Calculated properties

Within GGA-PBEsol, the scandium zirconium arsenide Sc₂ZrAs₃ (space group I4/mmm, No. 139) (at the lattice parameters of Sc₂TiAs₃) is found to have a DOS within ~0.2 eV of E_F of 0.279 states/eV per atom.
the hafnium germanide Hf₃Ge₂ (space group P4/mbm, No. 127) ((001) plane strained biaxially by -1.2%) was studied in HSEsol+SOC, where its DOS within ~0.2 eV of E_F equals 0.475 states/eV per atom.